Relaxed structures from a DFT study of WOF4 adsorbed on Si-terminated tetragonal WSi2(112) precovered with 18.5 W per nm²

They can include metastable forms and reference structures, such as a clean host or a free molecule. Learned potentials proposed many of the starting structures, and made any amorphous part.

A slab (F4OSi60W48), relaxed in rev-vdW-DF2 with the first 48 atoms held:
113
Lattice="12.8777 0 0 -3.2607 9.6582 0 0 0 27.5" pbc="T T F"
Si 3.079 3.092 6
Si 9.518 3.092 6
Si -0.154 6.311 6
Si 6.285 6.311 6
Si 3.051 9.531 6
Si 9.49 9.531 6
Si 5.51 2.3 6.67
Si 11.949 2.3 6.67
Si 2.276 5.519 6.67
Si 8.715 5.519 6.67
Si -0.957 8.739 6.67
Si 5.482 8.739 6.67
W 1.479 1.485 7.322
W 7.918 1.485 7.322
W 4.685 4.705 7.322
W 11.124 4.705 7.322
W 1.451 7.924 7.322
W 7.89 7.924 7.322
Si 3.887 0.671 7.973
Si 10.326 0.671 7.973
Si 0.654 3.89 7.973
Si 7.093 3.89 7.973
Si 3.86 7.109 7.973
Si 10.299 7.109 7.973
Si 3.085 3.098 8.643
Si 9.524 3.098 8.643
Si -0.148 6.317 8.643
Si 6.29 6.317 8.643
Si 3.057 9.537 8.643
Si 9.496 9.537 8.643
W 5.493 2.283 9.294
W 11.932 2.283 9.294
W 2.26 5.503 9.294
W 8.699 5.503 9.294
W -0.973 8.722 9.294
W 5.465 8.722 9.294
Si 1.462 1.468 9.946
Si 7.901 1.468 9.946
Si 4.668 4.688 9.946
Si 11.107 4.688 9.946
Si 1.435 7.907 9.946
Si 7.874 7.907 9.946
Si 3.893 0.676 10.616
Si 10.332 0.676 10.616
Si 0.66 3.896 10.616
Si 7.099 3.896 10.616
Si 3.866 7.115 10.616
Si 10.304 7.115 10.616
W 3.067 3.084 11.298
W 9.511 3.081 11.289
W -0.157 6.305 11.305
W 6.27 6.308 11.287
W 3.051 9.518 11.288
W 9.476 9.531 11.312
Si 5.5 2.279 11.912
Si 8.711 5.527 11.866
Si -0.964 8.735 11.933
Si 5.448 8.698 11.947
Si 11.919 2.275 11.964
Si 2.254 5.483 11.962
Si 1.461 1.483 12.611
Si 7.92 1.451 12.593
Si 4.681 4.689 12.604
Si 11.109 4.707 12.564
Si 1.46 7.921 12.575
Si 7.87 7.911 12.607
W 3.928 0.663 13.201
W 7.112 3.921 13.152
W 10.316 7.157 13.222
W 10.309 0.68 13.27
W 0.655 3.9 13.275
W 3.851 7.087 13.261
Si 9.5 3.035 13.936
Si 3.062 3.089 13.924
Si -0.138 6.264 13.909
Si 9.407 9.533 13.948
Si 6.221 6.286 14.008
Si 3.074 9.491 13.967
Si 8.667 5.68 14.342
Si 5.772 2.293 14.518
Si 5.424 8.613 14.621
Si -0.909 8.885 14.604
Si 11.838 2.364 14.744
Si 2.202 5.385 14.783
W 10.956 4.759 15.14
W 1.389 1.571 15.206
W 1.454 8.015 15.182
W 7.993 1.323 15.32
W 4.823 4.601 15.259
W 7.798 7.839 15.304
W 7.835 3.869 15.875
W 3.907 1.669 16.017
W 10.493 0.607 16.078
W 0.412 4.005 16.24
W 3.732 6.928 16.206
W -0.831 6.914 16.3
W -2.78 9.005 16.398
W 6.111 0.03 16.728
W 6.412 6.126 16.846
W 9.272 6.133 16.8
W 2.899 3.993 16.917
W 10.18 3.03 17.002
W 5.342 8.657 17.087
W 6.045 2.661 17.202
W -0.21 9.201 17.186
W -0.303 1.645 17.319
W 1.486 6.194 17.344
W 8.234 4.559 18.688
O 9.546 3.247 18.831
F 6.509 5.794 18.862
F 9.45 6.184 18.885
F 6.665 3.139 19.061
F 8.126 4.826 20.593

A slab (F4OSi60W48), relaxed in rev-vdW-DF2 with the first 48 atoms held:
113
Lattice="12.8777 0 0 -3.2607 9.6582 0 0 0 27.5" pbc="T T F"
Si 3.079 3.092 6
Si 9.518 3.092 6
Si -0.154 6.311 6
Si 6.285 6.311 6
Si 3.051 9.531 6
Si 9.49 9.531 6
Si 5.51 2.3 6.67
Si 11.949 2.3 6.67
Si 2.276 5.519 6.67
Si 8.715 5.519 6.67
Si -0.957 8.739 6.67
Si 5.482 8.739 6.67
W 1.479 1.485 7.322
W 7.918 1.485 7.322
W 4.685 4.705 7.322
W 11.124 4.705 7.322
W 1.451 7.924 7.322
W 7.89 7.924 7.322
Si 3.887 0.671 7.973
Si 10.326 0.671 7.973
Si 0.654 3.89 7.973
Si 7.093 3.89 7.973
Si 3.86 7.109 7.973
Si 10.299 7.109 7.973
Si 3.085 3.098 8.643
Si 9.524 3.098 8.643
Si -0.148 6.317 8.643
Si 6.29 6.317 8.643
Si 3.057 9.537 8.643
Si 9.496 9.537 8.643
W 5.493 2.283 9.294
W 11.932 2.283 9.294
W 2.26 5.503 9.294
W 8.699 5.503 9.294
W -0.973 8.722 9.294
W 5.465 8.722 9.294
Si 1.462 1.468 9.946
Si 7.901 1.468 9.946
Si 4.668 4.688 9.946
Si 11.107 4.688 9.946
Si 1.435 7.907 9.946
Si 7.874 7.907 9.946
Si 3.893 0.676 10.616
Si 10.332 0.676 10.616
Si 0.66 3.896 10.616
Si 7.099 3.896 10.616
Si 3.866 7.115 10.616
Si 10.304 7.115 10.616
W 3.073 3.082 11.297
W 9.512 3.084 11.281
W -0.161 6.308 11.307
W 6.268 6.31 11.28
W 3.055 9.517 11.288
W 9.478 9.53 11.312
Si 5.505 2.281 11.908
Si 8.711 5.526 11.88
Si -0.976 8.726 11.948
Si 5.446 8.703 11.945
Si 11.913 2.28 11.965
Si 2.258 5.482 11.955
Si 1.461 1.492 12.609
Si 7.924 1.461 12.593
Si 4.689 4.685 12.603
Si 11.1 4.703 12.568
Si 1.462 7.925 12.569
Si 7.871 7.915 12.589
W 3.931 0.668 13.199
W 7.116 3.922 13.151
W 10.308 0.683 13.273
W 0.662 3.9 13.265
W 3.848 7.08 13.267
W 10.293 7.144 13.26
Si 9.492 3.029 13.938
Si 3.072 3.103 13.931
Si -0.128 6.248 13.888
Si 9.416 9.562 13.933
Si 6.237 6.31 13.959
Si 3.091 9.493 13.972
Si 8.632 5.644 14.409
Si 5.802 2.285 14.505
Si 5.438 8.603 14.64
Si -0.893 8.92 14.624
Si 11.824 2.362 14.747
Si 2.214 5.41 14.766
W 10.958 4.746 15.132
W 1.394 1.603 15.203
W 4.893 4.609 15.245
W 7.834 7.883 15.221
W 1.459 8.04 15.167
W 8.005 1.296 15.317
W 3.915 1.613 15.978
W 7.9 3.845 15.987
W 10.522 0.622 16.118
W 0.429 4.019 16.233
W -0.794 6.91 16.247
W 3.769 6.928 16.192
W -2.789 9.008 16.371
W 6.564 6.127 16.72
W 9.491 6.339 16.775
W 2.858 9.607 16.785
W 2.931 4 16.866
W 10.495 2.961 17.063
W 5.337 8.7 17.112
W 6.029 2.576 17.166
W -0.2 9.201 17.194
W 1.56 6.235 17.324
W -0.162 1.739 17.398
W 8.035 4.69 18.614
O 9.419 5.902 18.676
F 9.436 3.169 18.835
F 6.551 6.035 18.849
F 6.318 3.191 19.009
F 7.883 4.431 20.517

A slab (F4OSi60W48), relaxed in rev-vdW-DF2 with the first 48 atoms held:
113
Lattice="12.8777 0 0 -3.2607 9.6582 0 0 0 27.5" pbc="T T F"
Si 3.079 3.092 6
Si 9.518 3.092 6
Si -0.154 6.311 6
Si 6.285 6.311 6
Si 3.051 9.531 6
Si 9.49 9.531 6
Si 5.51 2.3 6.67
Si 11.949 2.3 6.67
Si 2.276 5.519 6.67
Si 8.715 5.519 6.67
Si -0.957 8.739 6.67
Si 5.482 8.739 6.67
W 1.479 1.485 7.322
W 7.918 1.485 7.322
W 4.685 4.705 7.322
W 11.124 4.705 7.322
W 1.451 7.924 7.322
W 7.89 7.924 7.322
Si 3.887 0.671 7.973
Si 10.326 0.671 7.973
Si 0.654 3.89 7.973
Si 7.093 3.89 7.973
Si 3.86 7.109 7.973
Si 10.299 7.109 7.973
Si 3.085 3.098 8.643
Si 9.524 3.098 8.643
Si -0.148 6.317 8.643
Si 6.29 6.317 8.643
Si 3.057 9.537 8.643
Si 9.496 9.537 8.643
W 5.493 2.283 9.294
W 11.932 2.283 9.294
W 2.26 5.503 9.294
W 8.699 5.503 9.294
W -0.973 8.722 9.294
W 5.465 8.722 9.294
Si 1.462 1.468 9.946
Si 7.901 1.468 9.946
Si 4.668 4.688 9.946
Si 11.107 4.688 9.946
Si 1.435 7.907 9.946
Si 7.874 7.907 9.946
Si 3.893 0.676 10.616
Si 10.332 0.676 10.616
Si 0.66 3.896 10.616
Si 7.099 3.896 10.616
Si 3.866 7.115 10.616
Si 10.304 7.115 10.616
W 3.065 3.084 11.299
W 9.512 3.08 11.268
W -0.159 6.308 11.303
W 6.269 6.31 11.28
W 3.053 9.517 11.298
W 9.477 9.532 11.306
Si 5.498 2.283 11.897
Si 8.709 5.529 11.864
Si -0.971 8.731 11.946
Si 11.915 2.273 11.963
Si 2.249 5.484 11.966
Si 5.446 8.698 11.958
Si 11.107 4.699 12.547
Si 1.456 1.491 12.615
Si 7.929 1.453 12.597
Si 4.682 4.688 12.596
Si 1.464 7.923 12.597
Si 7.874 7.919 12.582
W 7.116 3.938 13.146
W 3.928 0.676 13.199
W 10.292 7.15 13.212
W 10.32 0.675 13.264
W 0.644 3.901 13.285
W 3.854 7.077 13.259
Si 9.482 3.017 13.921
Si 3.052 3.112 13.941
Si -0.131 6.279 13.917
Si 6.242 6.308 13.985
Si 3.102 9.476 14.045
Si 9.422 9.522 13.97
Si 5.84 2.265 14.448
Si 8.653 5.662 14.365
Si 11.84 2.343 14.737
Si 5.449 8.621 14.652
Si -0.931 8.907 14.661
Si 2.18 5.432 14.806
W 10.961 4.745 15.098
W 1.386 1.575 15.224
W 4.899 4.576 15.218
W 7.824 7.876 15.24
W 1.429 8.047 15.214
W 8.03 1.282 15.336
W 3.914 1.536 15.891
W 7.997 3.857 15.978
W 10.508 0.586 16.133
W 3.827 6.903 16.234
W 0.426 4.045 16.266
W -0.935 6.904 16.297
W -2.852 8.977 16.511
W 6.636 5.895 16.803
W 9.252 6.224 16.751
W 10.439 3.026 16.907
W 3.021 3.852 16.858
W 5.997 2.507 16.972
W 2.773 9.56 16.992
W 5.31 8.713 17.243
W -0.141 9.185 17.239
W 1.343 6.237 17.268
W -0.217 1.677 17.365
W 4.01 6.426 18.63
F 5.88 5.621 18.75
F 1.412 9.274 18.66
F 3.589 4.354 18.811
O 4.769 8.073 19.07
F 2.107 6.579 19.266

A slab (F4OSi60W48), relaxed in rev-vdW-DF2 with the first 48 atoms held:
113
Lattice="12.8777 0 0 -3.2607 9.6582 0 0 0 27.5" pbc="T T F"
Si 3.079 3.092 6
Si 9.518 3.092 6
Si -0.154 6.311 6
Si 6.285 6.311 6
Si 3.051 9.531 6
Si 9.49 9.531 6
Si 5.51 2.3 6.67
Si 11.949 2.3 6.67
Si 2.276 5.519 6.67
Si 8.715 5.519 6.67
Si -0.957 8.739 6.67
Si 5.482 8.739 6.67
W 1.479 1.485 7.322
W 7.918 1.485 7.322
W 4.685 4.705 7.322
W 11.124 4.705 7.322
W 1.451 7.924 7.322
W 7.89 7.924 7.322
Si 3.887 0.671 7.973
Si 10.326 0.671 7.973
Si 0.654 3.89 7.973
Si 7.093 3.89 7.973
Si 3.86 7.109 7.973
Si 10.299 7.109 7.973
Si 3.085 3.098 8.643
Si 9.524 3.098 8.643
Si -0.148 6.317 8.643
Si 6.29 6.317 8.643
Si 3.057 9.537 8.643
Si 9.496 9.537 8.643
W 5.493 2.283 9.294
W 11.932 2.283 9.294
W 2.26 5.503 9.294
W 8.699 5.503 9.294
W -0.973 8.722 9.294
W 5.465 8.722 9.294
Si 1.462 1.468 9.946
Si 7.901 1.468 9.946
Si 4.668 4.688 9.946
Si 11.107 4.688 9.946
Si 1.435 7.907 9.946
Si 7.874 7.907 9.946
Si 3.893 0.676 10.616
Si 10.332 0.676 10.616
Si 0.66 3.896 10.616
Si 7.099 3.896 10.616
Si 3.866 7.115 10.616
Si 10.304 7.115 10.616
W 3.067 3.078 11.308
W 9.514 3.082 11.27
W -0.152 6.308 11.305
W 6.265 6.303 11.275
W 3.052 9.522 11.298
W 9.474 9.535 11.309
Si 5.502 2.285 11.911
Si 8.706 5.527 11.857
Si -0.971 8.735 11.946
Si 5.448 8.696 11.946
Si 11.918 2.277 11.96
Si 2.249 5.481 11.973
Si 11.11 4.703 12.539
Si 1.457 1.485 12.628
Si 7.923 1.459 12.606
Si 4.677 4.686 12.601
Si 1.462 7.926 12.586
Si 7.869 7.909 12.581
W 3.924 0.662 13.209
W 7.109 3.935 13.16
W 10.301 7.161 13.215
W 10.311 0.676 13.264
W 0.656 3.9 13.294
W 3.854 7.089 13.263
Si 9.493 3.039 13.917
Si -0.12 6.271 13.901
Si 9.416 9.535 13.949
Si 3.07 3.088 13.955
Si 6.222 6.278 13.984
Si 3.091 9.497 13.979
Si 8.686 5.649 14.347
Si 5.809 2.331 14.543
Si 5.429 8.62 14.611
Si -0.891 8.876 14.636
Si 11.849 2.343 14.727
Si 2.177 5.374 14.839
W 10.984 4.748 15.086
W 1.398 1.567 15.24
W 4.798 4.59 15.242
W 7.825 7.825 15.227
W 1.486 8.004 15.199
W 8.012 1.336 15.352
W 3.91 1.486 15.966
W 7.957 3.904 15.968
W 10.515 0.574 16.068
W 3.762 6.891 16.201
W 0.379 3.938 16.291
W -0.911 6.893 16.271
W -2.819 9.056 16.404
W 6.52 6.063 16.744
W 9.221 6.195 16.748
W 2.964 9.616 16.717
W 10.373 3.022 16.861
W 2.959 3.769 16.998
W 5.44 8.536 17.073
W 5.95 2.686 17.172
W 1.373 6.182 17.255
W -0.258 9.183 17.301
W -0.366 1.663 17.569
W 3.649 2.004 18.845
O 5.484 2.319 19.037
F 3.348 4.037 19.024
F 0.355 9.614 19.21
F -0.328 1.514 19.431
F 2.253 2.002 20.086

A slab (F4OSi60W48), relaxed in rev-vdW-DF2 with the first 48 atoms held:
113
Lattice="12.8777 0 0 -3.2607 9.6582 0 0 0 27.5" pbc="T T F"
Si 3.079 3.092 6
Si 9.518 3.092 6
Si -0.154 6.311 6
Si 6.285 6.311 6
Si 3.051 9.531 6
Si 9.49 9.531 6
Si 5.51 2.3 6.67
Si 11.949 2.3 6.67
Si 2.276 5.519 6.67
Si 8.715 5.519 6.67
Si -0.957 8.739 6.67
Si 5.482 8.739 6.67
W 1.479 1.485 7.322
W 7.918 1.485 7.322
W 4.685 4.705 7.322
W 11.124 4.705 7.322
W 1.451 7.924 7.322
W 7.89 7.924 7.322
Si 3.887 0.671 7.973
Si 10.326 0.671 7.973
Si 0.654 3.89 7.973
Si 7.093 3.89 7.973
Si 3.86 7.109 7.973
Si 10.299 7.109 7.973
Si 3.085 3.098 8.643
Si 9.524 3.098 8.643
Si -0.148 6.317 8.643
Si 6.29 6.317 8.643
Si 3.057 9.537 8.643
Si 9.496 9.537 8.643
W 5.493 2.283 9.294
W 11.932 2.283 9.294
W 2.26 5.503 9.294
W 8.699 5.503 9.294
W -0.973 8.722 9.294
W 5.465 8.722 9.294
Si 1.462 1.468 9.946
Si 7.901 1.468 9.946
Si 4.668 4.688 9.946
Si 11.107 4.688 9.946
Si 1.435 7.907 9.946
Si 7.874 7.907 9.946
Si 3.893 0.676 10.616
Si 10.332 0.676 10.616
Si 0.66 3.896 10.616
Si 7.099 3.896 10.616
Si 3.866 7.115 10.616
Si 10.304 7.115 10.616
W 3.072 3.082 11.295
W 9.514 3.085 11.278
W -0.161 6.309 11.31
W 6.266 6.311 11.283
W 3.054 9.515 11.287
W 9.478 9.527 11.311
Si 5.505 2.283 11.905
Si 8.71 5.528 11.869
Si -0.973 8.727 11.943
Si 5.448 8.703 11.947
Si 11.917 2.278 11.963
Si 2.257 5.481 11.957
Si 1.46 1.488 12.611
Si 7.922 1.46 12.592
Si 4.686 4.685 12.603
Si 11.109 4.702 12.571
Si 1.459 7.925 12.579
Si 7.866 7.917 12.597
W 3.929 0.667 13.195
W 7.113 3.925 13.154
W 10.31 0.681 13.273
W 0.667 3.899 13.265
W 3.844 7.081 13.273
W 10.294 7.15 13.257
Si 9.509 3.034 13.891
Si 3.071 3.094 13.93
Si -0.13 6.246 13.899
Si 9.407 9.558 13.932
Si 6.225 6.307 13.978
Si 3.085 9.495 13.962
Si 8.63 5.668 14.366
Si 5.785 2.279 14.491
Si 5.428 8.611 14.648
Si -0.884 8.91 14.615
Si 11.816 2.353 14.756
Si 2.22 5.395 14.773
W 10.956 4.734 15.136
W 1.397 1.586 15.202
W 1.475 8.039 15.193
W 8.004 1.333 15.298
W 4.894 4.586 15.26
W 7.813 7.858 15.26
W 8.079 3.863 15.943
W 3.911 1.607 15.986
W 10.506 0.618 16.133
W 0.421 4.005 16.236
W 3.747 6.94 16.195
W -0.826 6.911 16.255
W -2.785 9.003 16.36
W 6.121 0.073 16.724
W 6.468 6.126 16.777
W 9.419 6.335 16.765
W 2.928 3.968 16.873
W 10.524 2.97 17.09
W 5.296 8.717 17.117
W 6.051 2.79 17.158
W -0.246 9.216 17.201
W 1.528 6.193 17.317
W -0.155 1.711 17.409
W 7.817 4.557 18.655
F 9.349 6.078 18.735
F 9.47 3.29 18.845
F 6.576 6.115 18.92
O 6.558 3.226 18.973
F 8.171 4.738 20.55
